Q: What does rev-vdW-DF2 give for SiHCl3* → SiHCl2* + Cl* on Si-terminated PtSi(011) (b < a < c) with 15.8 Si nm⁻² preadsorbed (1.58 nm² cell) (remark: this method missed its lab check on clean surfaces' barriers; the surface itself rearranges; the layer rearranges into a lower form than its reference; the layer rearranges into a higher form than its reference, and a lower one may exist; the search may have missed a lower arrangement of the layer; the saddle is mainly another motion than the bond's breaking)?
A: The reverse activation barrier from the separately adsorbed products is 1.66 eV.

Q: What does optB88-vdW//rev-vdW-DF2 give for Si3H8(ads) → SiH3SiHSiH3(ads) + H(ads) on tetragonal WSi2(112) (Si termination, Si precoverage 9.6 nm⁻²) (1.24 nm² cell) (remark: the same calculation in rev-vdW-DF2 missed its lab check on clean surfaces' barriers; the surface itself rearranges)?
A: The reverse activation barrier from the separately adsorbed products is 1.00 eV.